Computed values

r²SCAN predicts that Si13C14P(12-38) surface (R3) has a surface energy of 2.93 J/m².